{"formula": "P63mc 4H-SiC with 6.25% Zn occupancy of the Si sublattice (3.0×10²¹ cm⁻³)", "case": "r2SCAN cell dimensions of the dopant-free crystal, periodic neutral dopants, h site 4-fold coordinated by C, local point group 3m, spin-orbit effects excluded", "xc": "TASK on r2SCAN geometries", "remark": "not checked against measurements; another form is close in energy, and other methods may prefer it; its carriers are neither clearly free nor bound; the valence band edge is ill-defined", "computed mean energy of the lowest minority-spin impurity band in the gap (above the valence band edge) [eV]": 0.08, "computed bottom of the lowest minority-spin impurity band in the gap (above the valence band edge) [eV]": -0.19, "computed top of the lowest minority-spin impurity band in the gap (above the valence band edge) [eV]": 0.90, "filling of the lowest minority-spin impurity band in the gap [%]": 78, "share on Zn of the lowest minority-spin impurity band in the gap [%]": 18, "share on Zn's neighbors of the lowest minority-spin impurity band in the gap [%]": 43}